[DD-RSH-CAM] Ga3AlP4 (space group P-43m), K on Ga's site, an ordered alloy: emission width at 300 K (hole capture at charge -2) = 0.23 eV
[r2SCAN+rVV10] H-terminated Si(110) (one H per surface Si atom), etch step (*Si)(*SiH)2Si(CH3) + HCl(g) → (*Si)(*SiH)SiCl(CH3) + *SiH2 (HCl breaking the Si-Si chain bond), simulation cell of 1.25 nm² (remark: its k-points omit Γ, so the gap may be too wide): highest occupied level of the slab (before the step, relative to vacuum) = -5.19 eV, lowest unoccupied level of the slab (before the step, relative to vacuum) = -3.11 eV
[harmonic transition-state theory on optB88-vdW//rev-vdW-DF2] the reaction AlH3(N(CH3)3)* → AlH3* + N(CH3)3* on Al-terminated RuAl(100) precovered with 13.0 F per nm², 1.07 nm² cell (remark: the same calculation in rev-vdW-DF2 missed its lab check on clean surfaces' barriers; the surface itself rearranges; the layer rearranges into a higher form than its reference, and a lower one may exist; only an estimate, as no saddle converged; may be too fast, as any rise to the separated fragments isn't counted): log10 of the reaction probability per collision from the gas (300 °C, if the layer doesn't block it) = -0.4
[dielectric-dependent r2SCAN hybrid on r2SCAN geometries] cubic Ge (space group No. 227), substitutional Si on the Ge site at the Lomer dislocation core, Burgers vector 1/2⟨110⟩, line along ⟨110⟩, glide plane (001), core structure: 5/7 ring, one defect per 16.1 Å of line (remark: the same calculation in r2SCAN missed its lab check in Si; an electronic state is unsure; the crystal between the cell's cores is strongly sheared): binding energy to the dislocation (positive if they attract, charge 0) = 0.16 eV
[HSE06] bixbyite In2O3 (space group Ia-3), N on O's site next to N on O's site, charge +2, spin 1, about C2 symmetry: net spin on all the In atoms = 0.14 electrons, net spin on all the N atoms = 1.67 electrons, net spin on all the O atoms = 0.18 electrons
[DD-r2SCAN] MgO (space group Fm-3m), Sn on Mg's site, net spin 0 μB at charge +2 and 1 μB at charge +1 (remark: one charge is never the lowest (negative U)): transition level above valence band (+2/+1) = 6.01 eV, transition level below conduction band (+2/+1) = 2.61 eV
[RPBE//rev-vdW-DF2] IrCl(CO)3* → IrCl(CO)2* + CO* on Ir(111) precovered with 7.8 Si atoms/nm², in-plane cell area 1.03 nm² (remark: the barrier may be far too high, as the path may not begin at the reactant's lowest pose; only an estimate, as no saddle converged): energy of the transition state relative to the gas-phase reactant = -0.30 eV, energy of the transition state less that on the clean surface, both relative to the gas = 1.23 eV
[optB88-vdW//rev-vdW-DF2] Ti(CH3)2Cp2 adsorbed on Si/Ti-terminated C54-TiSi2(131) (axes a < b < c) (remark: the same calculation in rev-vdW-DF2 missed its lab check on binding energies): harmonic free energy of adsorption at 10 Pa (200 °C) = -0.56 eV, harmonic free energy of adsorption at 10 Pa (300 °C) = -0.27 eV, harmonic free energy of adsorption at 10 Pa (400 °C) = 0.01 eV
[r2SCAN+rVV10//rev-vdW-DF2] SiH3Cl* dissociation into SiH3* and Cl* on Si-terminated Mo3Si(110) with 17.0 preadsorbed O atoms per nm², in-plane cell area 1.35 nm² (remark: the same calculation in rev-vdW-DF2 missed its lab check on clean surfaces' barriers; the layer has a lower arrangement that the search missed; the barrier may be too high, as the path starts above the reactants' lowest state; the surface itself rearranges; counts from the reactant's rearranged layer; the top may be too high, as its layer is in a higher form than the reactant's; the search may have missed a lower arrangement of the layer; may include a further rebuilding of the surface): energy of the transition state relative to the gas-phase reactant = 2.65 eV
[r2SCAN+rVV10] one Cl atom on free-standing graphene with a divacancy whose 4 rim atoms each carry one H, at the landing position: distance from the sheet's mid-plane = 2.35 Å, Bader charge of Cl = -0.32 e, magnetic moment in the PAW sphere of Cl = 0.06 μB, shortest distance from the guest Cl to the sheet's C = 1.91 Å, largest displacement of an atom of the sheet = 0.36 Å, net spin moment = 1 μB
[r2SCAN ΔSCF on r2SCAN+rVV10 geometries] pristine monoclinic HfO2(001), C atom (bonded to 3 H and C, and to Hf of the surface; one of 2 alike) of intact adsorbed ZnEt2, surface concentration Γ = 0.95 nm⁻² (remark: its lab check passed, but had no case like this; the surface is metastable, as it has a lower form): core-level C 1s binding energy (from the vacuum level of the adsorbate-free surface, calibrated to one measured line) = 290.59 eV
[harmonic transition-state theory on optB88-vdW//rev-vdW-DF2] *CH3CCC → *CH2CCC + *H on the Co/Si-terminated CoSi2(110) facet (remark: the same calculation in rev-vdW-DF2 missed its lab check on barriers): log10 of the forward rate constant in s⁻¹ (200 °C) = 6.0, log10 of the forward rate constant in s⁻¹ (300 °C) = 7.2, log10 of the forward rate constant in s⁻¹ (400 °C) = 8.0, log10 of the backward rate constant in s⁻¹ (300 °C, per site at unit coverages) = 10.2
[RPBE//r2SCAN+rVV10] α-cristobalite SiO2(101) with 4.9 single silanols per nm², reaction O-SiHCl2* + H2O → O-SiCl2(OH)* + H2 (co-reactant's ligand exchange; following O-H* + SiHCl3 → O-SiHCl2* + HCl; the grafted Si is bonded to one O of the surface), 1.63 nm² cell (remark: not checked against measurements): adsorption energy before reaction (negative if bound) = -0.37 eV, reaction energy (from the separated reactants to the separated products) = -0.88 eV, reaction energy (from the separated reactants to the separated products, at the best site found) = -0.94 eV, reaction energy (from the separated reactants to the adsorbed products, before desorption) = -0.87 eV, desorption energy of the gaseous product = -0.01 eV
[HSE06] orthorhombic Si2N2O (space group No. 36), interstitial argon atom (Ar_i), at the global minimum of its migration energy profile (remark: not checked against measurements): lowest principal value of the elastic dipole (positive if it expands the crystal) (charge 0) = 9.6 eV, middle principal value of the elastic dipole (positive if it expands the crystal) (charge 0) = 11.6 eV, highest principal value of the elastic dipole (positive if it expands the crystal) (charge 0) = 14.4 eV
[r2SCAN] 4H-SiC (space group No. 186), complex of a sulfur-on-carbon substitution and an interstitial hydrogen atom (S_C–H_i), quasi-cubic C site, spin moment 0 μB in charge state +3 and 1 μB in charge state +2 (remark: a lower electronic state was found; it has rearranged away from the named sites; one charge is never the lowest (negative U); the pair isn't bound at some charges; one vibration describes it poorly; from an extrapolated curve; such values missed their lab check): Huang Rhys factor (charge +2, from the geometry of charge +3) = 15
[r2SCAN] amorphous gallium-zinc oxide (5:1 Ga:Zn), Ga atom (bonded to 4 O; 3.99 Å from the defect) at an O vacancy holding one H (charge +1; as H on metal; the missing O was bonded to 3 Ga; nearest metals Ga at 1.6 Å, Ga at 1.9 Å, Ga at 3.0 Å, Ga at 3.2 Å and Ga at 3.6 Å) (remark: such values missed their lab check; a learned potential made the glass; includes a lasting rearrangement of the glass): quadrupole coupling C_Q of ⁷¹Ga = 18.1 MHz, field-gradient asymmetry η = 0.60
[r2SCAN] InSb (space group F-43m) doped with 9.0×10²⁰ cm⁻³ Mg occupying 6.25% of the In sublattice, ordered doping with neutral centers, lattice parameters constrained to undoped r2SCAN+rVV10 values, excluding spin-orbit coupling (remark: the same calculation in HSE06 missed its lab check): rise of the absorption edge (undoped host with as many holes in rigid bands) = 0.615 eV, optical effective mass (undoped host with as many holes in rigid bands) = 0.400 m_e, unscreened plasma energy (undoped host with as many holes in rigid bands) = 1.76 eV
[LAK on r2SCAN geometries] amorphous indium-zinc oxide (5:1 In:Zn), Zn atom (bonded to 4 O at 1.93 to 1.99 Å), quenched structure 3, no defects (remark: such values missed their lab check; a learned potential made the glass): quadrupole coupling C_Q of ⁶⁷Zn = 19.1 MHz
[HSE06] B on Si's site with added H near the interface of pseudomorphic Si0.75Ge0.25 on Si(001), depth in Si0.75Ge0.25 = 0.7 Å, relative to interface 1 (remark: one site in one model; the passivant doesn't stay bonded at the defect; not checked against measurements): binding energy (positive if bound) relative to a free H atom (charge -1 before and after) = 0.32 eV
[TASK] N_O near the Al2O3/Al0.25Ga0.75N(0001) interface, 1.0 Å into amorphous Al2O3 from interface 1, Ga face (0001) of Al0.25Ga0.75N against Al2O3, site bonded to 2 Al + 1 Ga (remark: one site in one model; not converged with the cell's size; the same calculation in HSE06 missed its lab check): effective correlation energy U (charge 0) = 1.96 eV
[ωB97M-V/SMD//B3LYP-D4] third intermediate in the aqueous cleavage of the Si-O bond of Si(OH)3-OH by water (helped by HF), 3 further explicit waters, etchant at 1 mol/L, associative path; at this point: adduct: Si-O Wiberg bond order (bond to the leaving group) = 0.32, intrinsic atomic orbital charge on the central Si = 1.89 e, intrinsic atomic orbital charge on the leaving O = -0.71 e
[DD-RSH-CAM] monoclinic ordered Sc0.125Al0.875N (space group No. 8), interstitial arsenic atom (As_i), alloy with ordered site occupancies (remark: a lower state may be missing; not converged with the cell's size; this method missed its lab check): transition level above valence band (0/-1) = 3.65 eV, transition level below conduction band (0/-1) = 2.36 eV
[HISS] substitutional Si at the Ga dangling-bond site (three N neighbours) near the interface between SiO2 and the polar faces of Al0.25Ga0.75N, 0.5 Å inside Al0.25Ga0.75N from interface 1, where its (0001) metal face meets SiO2 (remark: one site in one model; shallow levels aren't counted; a nearby site is lower; a lower state of another sort isn't counted; the carrier is trapped on other atoms nearby): stable charge with the Fermi level at the VBM of Al0.25Ga0.75N = 2 e, stable charge with the Fermi level at the CBM of Al0.25Ga0.75N = -1 e
[PBEsol on HSE06 geometries] Si3N4/GaN stack with interfaces on the polar GaN faces, Si dangling bond (backed by three N) (charge -1; 5.2 Å into the amorphous Si3N4 from the interface at the N face (000-1) of GaN; nearest its centre are Si at 0.0 Å, N at 1.8 Å and N at 1.8 Å) in a stack (remark: atoms' shifts narrowly missed their lab check; one small model of the interface): initial-state N 1s binding-energy shift caused by the defect (one atom 2.9 Å from the defect's centre) = -0.66 eV, initial-state N 1s binding-energy shift caused by the defect (one atom 3.0 Å from the defect's centre) = -0.45 eV, initial-state Si 2p binding-energy shift caused by the defect (mean over 2 atoms 3.1 Å from the defect's centre) = -0.50 eV, initial-state N 1s binding-energy shift caused by the defect (one atom 3.2 Å from the defect's centre) = -0.51 eV, initial-state Si 2p binding-energy shift caused by the defect (one atom 3.3 Å from the defect's centre) = -0.78 eV, initial-state N 1s binding-energy shift caused by the defect (one atom 3.5 Å from the defect's centre) = -0.41 eV